With r²SCAN+rVV10, we obtain for zincblende beryllium polonide a volume per atom of 25 Å3/atom.
Calculations on Cs2Cl (R-3m) with vdW-DF3-opt2 yield a volume per atom of 61 Å3/atom.
With r2SCAN, we obtain for SrNi4P12 (Im-3) a volume per atom of 15 Å3/atom.
With HSE06, we obtain for In3Ga4Sb3Te6 (F222) a volume per atom of 34 Å3/atom.